DFT results

Crystal & System & Functional & Remark & Distance between Au and the closest atom [Å] \\
\hline
interstitial Au impurity in hydrogenated silicon nitride dielectric (amorphous SiN:H, [H] = 20 at.%) & defect charge +2, energetically preferred site of each cell, arithmetic mean over cells & r2SCAN & this method missed its lab check; the glass is a bond-switching model; an electronic state is unsure; charge or spin leaves the guest in some cells; the guest binds to a flaw of the glass in some cells & 2.13 \\